Computed values

the gas-phase reaction Co(iPr-amd)2 → Co(iPr-amd) + iPr-amd (iPr-amd: N,N'-diisopropylacetamidinate) was studied in RPBE//PBE0-D3(BJ) (remark: not checked against measurements), where its reaction enthalpy at 298 K equals 310.4 kJ/mol.
Diffusion of interstitial H in rutile SnO₂ (path: the lowest for long-range travel along one line, charge +1) was studied in DFT-r2SCAN (remark: not checked against measurements), where its migration barrier equals 0.76 eV, its migration volume (positive if pressure raises the barrier) equals -0.7 Å³, its slope of the migration barrier with tensile biaxial strain in the (001) plane equals 5 meV/%, its slope of the migration barrier with tensile strain under uniaxial stress along [100] (minimum over orientations) equals -19 meV/% and its slope of the migration barrier with tensile strain under uniaxial stress along [100] (maximum over orientations) equals 22 meV/%.
the conversion of H₂O and SiH₂(GeH₃)₂ to SiH₂(OH)(GeH₃) and GeH₄ in an aqueous medium (1 M undissociated species in pure water, implicit solvent only) was studied in DLPNO-CCSD(T)/CBS//B3LYP-D4 plus ωB97M-V/SMD solvation (remark: checked against only a few measurements), where its Gibbs energy of reaction at 25 °C equals -54.7 kJ/mol.
Within DFT-PBEsol, polar orthorhombic (Pca21) ZrO2 with Al on 6.25% of the cation sites and compensating vacancies on 1.56% of the O sites ((001) film at 0% biaxial strain, one quasi-random Zr30Al2O63 cell, uniform polarization reversal with oxygen crossing the cation planes, through Pbcm) (remark: not checked against measurements) is found to have a switching barrier of 131.5 meV per formula unit, an energy of the reversed state relative to the start, with the dopants left in place of 13.7 meV per formula unit and a spontaneous polarization (half the charge switched along c) of 72.1 μC/cm².
CN/t-WSi₂(112), Si-terminated surface (lateral cell area: 1.24 nm²) was studied in rev-vdW-DF2 (remark: not checked against measurements), where its mean formation energy per adsorbate (0.8 per nm², against CH4(g), NH3(g) and H2(g)) equals 2.28 eV and its mean formation energy per adsorbate (3.2 per nm², against CH4(g), NH3(g) and H2(g)) equals 2.43 eV.
An S atom (in CH3S; bonded to C, and to 3 W of the surface) of reacted MeSH (split into CH3S (on W) and H (on W)) on bare W(110) (coverage 0.88 per nm²) was studied in PBEsol ΔSCF on r²SCAN+rVV10 geometries (remark: not checked against measurements; other products may be lower), where its core-level S 2p3/2 binding-energy shift (relative to S bonded to H and C in gaseous MeSH, after adding the adsorbate-free surface's work function) equals -1.46 eV.
Within rev-vdW-DF2, MoF₆ on the bare RuO₂(110) surface (intact molecule, surface coverage 0.85 nm^-2) (remark: at best metastable, as a reacted form is lower in r2SCAN+rVV10) is found to have a shortest bond from adsorbate F to surface Ru of 2.11 Å.
A surface Ni atom (bonded to 4 Si, and to N of the adsorbate; 0.2 Å above the adsorbate-free surface's top heavy atom) beside intact adsorbed NF3 on bare NiSi(010), in the setting Pnma, whose b is the shortest axis (coverage 0.89 per nm²) was studied in RPBE ΔSCF on r²SCAN+rVV10 geometries (remark: its lab check passed, but had no case like this; the thin slab distorts; the surface is metastable, as it has a lower form; at best metastable, as a reacted form is lower), where its core-level Ni 2p3/2 binding-energy shift (relative to the substrate's own line) equals -0.69 eV.
interstitial H near the interface of SiO2 on Si(111) (2.0 Å into the amorphous SiO2 from interface 2, bonded to 1 O at charge +1, bonded to 1 H at charge -1) was studied in HISS (remark: one site in one model; the defect moves or rebonds away from this site; the same calculation in HSE06 missed its lab check), where its effective correlation energy U (charge 0) equals 0.30 eV.
The reaction [CH3O]* + HfCl4 → Cl* + [CH3O]HfCl3 at a full inhibitor layer of trimethoxy(propyl)silane (bound by Si(nPr)(OMe)3 → SiC5H13O2* + CH3O*; 1.7 per nm²) on pristine TiN(100) (slab cell with a surface area of 1.78 nm²) was studied in rev-vdW-DF2//r²SCAN+rVV10 (remark: not checked against measurements; from a constrained structure, not a true saddle; the top may be a constrained point on the way into the layer), where its transition-state energy (relative to the separated reactants) equals -0.23 eV.
Within r²SCAN ΔSCF on r²SCAN+rVV10 geometries, a C atom (bonded to 3 H and N; one of 3 alike) of intact adsorbed NMe3 on bare Mo(110) (coverage 0.89 per nm²) (remark: its lab check passed, but had no case like this) is found to have a core-level C 1s binding energy (from the Fermi level, calibrated to one measured line) of 285.82 eV.
Within PBEsol + Boltzmann transport with a constant mean free path, Li₂PdIn (F-43m, No. 216) (crystal structure from r2SCAN) (remark: the same calculation in r2SCAN missed its lab check; the mean Hall coefficient's sign depends on the scattering that is assumed) is found to have an ordinary weak-field Hall coefficient at 295 K (negative if electron-like) of -0.061 ×10⁻¹⁰ m³/C.
Within DFT-r2SCAN, Rh substituting for Ga (Rh_Ga) in CuAu-ordered GaAlAs₂ (alloy with an ordered atomic arrangement) is found to have a Bader charge of the Rh atom (defect charge +2) of -0.03 e, a Bader charge of the Rh atom (defect charge +1) of -0.03 e and a Bader charge of the Rh atom (defect charge -2) of -0.12 e.
Within a collision-limit estimate on ωB97M(2)//PBE0-D3(BJ), the gas-phase reaction SiCl3(OCH2CF3) → SiCl3 + OCH2CF3 (remark: not checked against measurements) is found to have a log10 of an upper bound on the high-pressure rate constant in s⁻¹ (200 °C) of -34.5, a log10 of an upper bound on the high-pressure rate constant in s⁻¹ (300 °C) of -25.0 and a log10 of an upper bound on the high-pressure rate constant in s⁻¹ (400 °C) of -18.3.
interstitial H at the asymmetric 70° grain boundary (10 -6 -4 1)/(8 -6 -2 -9) in hcp Ru (site ranked 3 of 112 from the most stable by a learned potential, 0.99 solute atoms per nm²) was studied in LAK + Landauer transport (remark: the same calculation in r2SCAN missed its lab check on pure metals' clean boundaries), where its specific resistance added to the clean boundary's equals -0.010 fΩ m², its specific resistance equals 0.755 fΩ m², its mean electron reflection probability (incident from the (10 -6 -4 1) grain) equals 51.5 %, its mean electron reflection probability (incident from the (8 -6 -2 -9) grain) equals 57.3 % and its Landauer conductance per area equals 0.7202 ×10¹⁵ S/m².
Hf/N-terminated HfN(100) with adsorbed HfNBr was studied in optB88-vdW//rev-vdW-DF2 (remark: the same calculation in rev-vdW-DF2 missed its lab check), where its formation energy (against Hf(s), HBr(g), NH3(g) and H2(g)) equals -2.90 eV.
Within ωB97M-V//ωB97X-D3(BJ), the pre-reaction adduct of MoO₂Br₂ and Si(OH)(OSiH₃)₃ on the gas-phase pathway to MoO(OSi(OSiH₃)₃)(OH)Br₂ (singlet; second reactant: a molecular model of a lone silanol; surface modeled: silica) (remark: not checked against measurements) is found to have an enthalpy at 298 K relative to the separated reactants of -42.3 kJ/mol.
Within PBE0-D3(BJ) on r²SCAN+rVV10 geometries, the reaction Ta-O + H2O → Ta-OH + H-O of one molecule with one Ta-O bond in Ta₂O₅ in non-crystalline form (attack on the Ta of an TaO5 unit at one 2.06 Å bond chosen for a low saddle point, leaving O shared by 2 Ta with a bridging angle of 139°) (remark: a learned potential made the glass) is found to have a calculated gap of the cell at Γ (before the molecule comes) of 5.52 eV and a calculated gap of the cell at Γ (with the molecule beside it, before it reacts) of 5.53 eV.
Within ωB97M-V with measured sublimation enthalpies and rev-vdW-DF2's formation energy of the solid, the reaction IrCp(CO)2(g) + 3/2 Al(CH3)2Cl(g) → IrAl(s) + 1/2 AlCl3(g) + CpH(g) + 3/2 C2H2(g) + 2 CO(g) + 5/2 H2(g) (remark: this method missed its lab check) is found to have a reaction enthalpy at 298 K of 3.65 eV.
Within PBE0-D3(BJ)//ωB97X-D3(BJ), the gas-phase dissociative electron attachment e⁻ + WF5(SMe) → WF4(SMe) + F⁻ (remark: not checked against measurements) is found to have a thermochemical threshold energy at 0 K of 0.86 eV.
the gas-phase dissociation SnCl2(NMe2)⁺ → SnCl(NMe2) + Cl⁺ was studied in ωB97M-V//ωB97X-D3(BJ) (remark: not checked against measurements), where its dissociation energy at 0 K equals 7.22 eV.
wurtzite Al₀.₇₅Sc₀.₂₅N with 4.17% Si on the cation sublattice and 4.17% C on the anion sublattice (unstressed, disorder represented by a single Al₃₄Sc₁₂Si₂C₂N₄₆ quasirandom cell) was studied in DFT (LDA), where its static permittivity perpendicular to c (at fixed strain) equals 9.63 and its static permittivity along c (at fixed strain) equals 13.21.
Within LAK + Landauer transport, the (11-22) twin boundary in WC-type WC (remark: the same calculation in r2SCAN missed its lab check on pure metals' clean boundaries) is found to have a specific resistance of 5.83 fΩ m², a mean electron reflection probability of 55.1 % and a Landauer conductance per area of 0.09438 ×10¹⁵ S/m².
C on O's site in hexagonal La2O3 (P-3m1) (in its lowest form at each charge) was studied in DD-r²SCAN (remark: not checked against measurements), where its transition level above valence band (-1/-2) equals 4.26 eV, its pressure coefficient of the transition level's height above the valence band (-1/-2) equals 22 meV/GPa and its pressure coefficient of the transition level's depth below the conduction band (-1/-2) equals -19 meV/GPa.
the dissociative attachment process e + MgCl(NH₂) → Cl + Mg(NH₂)⁻ in the gas phase was studied in B2GP-PLYP-D3(BJ)//ωB97X-D3(BJ) (remark: not checked against measurements), where its thermochemical threshold energy at 0 K equals 3.83 eV.
Within DFT-r2SCAN, a Ga atom (bonded to 5 O; to 4 O without the defect; 3.85 Å from the defect) at interstitial H (charge -1; as a hydroxyl; nearest metals In at 2.4 Å, Zn at 2.5 Å, In at 2.5 Å, In at 2.8 Å and In at 2.9 Å) in amorphous In-Ga-Zn oxide (In:Ga:Zn = 4:1:1) (remark: such values missed their lab check; a learned potential made the glass; metals trap two of the electrons, and in HSE06 such forms are almost never as stable as charge +1; includes a lasting rearrangement of the glass; the sign means little, as η is near 1) is found to have a quadrupole coupling C_Q of ⁷¹Ga of 7.5 MHz and a field-gradient asymmetry η of 0.97.
a pair of neutral Te and Xe atoms in vacuum (lowest potential curve found, separated-atom asymptote set to zero) was studied in scalar-relativistic Hartree-Fock (remark: not checked against measurements), where its interaction energy (0.8 Å apart) equals 819.5 eV, its interaction energy (0.9 Å apart) equals 527.9 eV, its interaction energy (1 Å apart) equals 343.5 eV, its interaction energy (1.1 Å apart) equals 229.5 eV, its interaction energy (1.2 Å apart) equals 157.8 eV and its interaction energy (1.3 Å apart) equals 110.9 eV.
a rearranged form of amorphous SiO2 with free OH, after adsorbing 2.8 HF per nm² (1.45 nm² cell) was studied in r²SCAN+rVV10 (remark: a rebuilt layer, which a real surface needn't reach; one patch of a glass that a learned potential made), where its mean Bader charge before the modification (surface Si bonded to 1 F of the added atoms) equals 3.34 e, its mean Bader charge after the modification (surface Si bonded to 1 F of the added atoms) equals 3.37 e, its mean length of the intact back bonds to O before the modification (surface Si bonded to 1 F of the added atoms) equals 1.632 Å and its mean length of the intact back bonds to O after the modification (surface Si bonded to 1 F of the added atoms) equals 1.612 Å.
Within r²SCAN+rVV10, the band of the Si-H stretch of SiH3 bonded to N (2 modes per cell) at the reacting site after the step N-H* + SiH3(NiPr2) → N-SiH3* + HNiPr2 on β-Si₃N₄(0001) functionalized with NH₂ at 6.0/nm² and NH at 6.0/nm² (A_cell = 1.5 nm²) (remark: not checked against measurements; the product may have lower forms) is found to have an infrared intensity (per cell, field normal to the surface) of 62 km/mol.
Within ωB97X-D3(BJ), gaseous CFClBrI (name: bromochlorofluoroiodomethane) is found to have a zero-point energy of 0.273 eV, a lowest harmonic wavenumber of 139 cm-1 and a highest harmonic wavenumber of 1101 cm-1.
Al₂La (Fd-3m, No. 227) (off-stoichiometric, +0.2 at.% Al) was studied in PBEsol + dilute-defect thermodynamics (remark: the same calculation in r2SCAN missed its lab check on diffusion in compounds), where its effective activation energy at 300 °C of diffusion by the Al vacancy, formation plus migration equals 2.83 eV, its effective activation energy at 300 °C of diffusion by the La vacancy, formation plus migration equals 1.18 eV, its effective activation energy at 300 °C of diffusion by the Al antisite-vacancy pair, formation plus migration equals 1.77 eV, its effective activation energy at 300 °C of diffusion by the La antisite-vacancy pair, formation plus migration equals 6.27 eV, its effective activation energy at 300 °C of diffusion by the divacancy, formation plus migration equals 3.08 eV and its effective activation energy at 300 °C of diffusion by the Al interstitial, formation plus migration equals 2.93 eV.
Within scalar-relativistic CCSD(T), a pair of neutral Cu and Pb atoms in vacuum (lowest potential curve found, separated-atom asymptote set to zero) (remark: not checked against measurements) is found to have an interaction energy (0.8 Å apart) of 509.5 eV and an interaction energy (0.9 Å apart) of 315.7 eV.